Simulation summary

PbCdI4 (C2/m, #12) was studied in PET-OMat-S+D3(BJ) (machine-learned potential) (remark: without LO-TO splitting), where its ω_max(Γ) equals 123 1/cm.
CsCrVCl6 (P312, #149) was studied in PET-OMat-S (machine-learned potential) (remark: without LO-TO splitting), where its ω_max(Γ) equals 300 1/cm.
Within DFT-PBEsol, AgCd2AlO4 (I-42m, #121) (remark: without LO-TO splitting) is found to have an ω_max(Γ) of 691 1/cm.
Within DFT-PBEsol, CuAlGe (F-43m, #216) (remark: without LO-TO splitting) is found to have an ω_max(Γ) of 250 1/cm.
IrNiO4 (I4_1md, #109) was studied in SevenNet-l3i5 (machine-learned potential) (remark: without LO-TO splitting), where its ω_max(Γ) equals 674 1/cm.
LuH2Br (R-3m) was studied in rVV10 (remark: without LO-TO splitting), where its ω_max(Γ) equals 1265 1/cm.
LaNiCuSi2 (P4/nmm, #129) was studied in PET-OMat-S (machine-learned potential) (remark: without LO-TO splitting), where its ω_max(Γ) equals 315 1/cm.
TaVGe (P4/nmm, #129) was studied in PET-OMat-S (machine-learned potential) (remark: without LO-TO splitting), where its ω_max(Γ) equals 313 1/cm.